Calculated properties

compound, symmetry, case, functional, remark, isotropic ¹³C hyperfine coupling a [MHz], axial ¹³C hyperfine coupling b (A∥ = a + 2b) [MHz], net spin on the atom (in its Voronoi cell) [electrons]
4H-SiC, "P6₃mc, No. 186", "titanium at the silicon position complexed with a hydrogen interstitial defect, 4H polytype, charge 0, spin 1/2, on the quasi-cubic site of Si, about Cs symmetry, nucleus: C with 3 Si at 1.84 Å and 1 Ti at 2.09 Å, 2.09 Å from the atom with the most spin", DD-PBE0 on HSE06 geometries, this charge is never the stable one, -9.04, 2.55, 0.025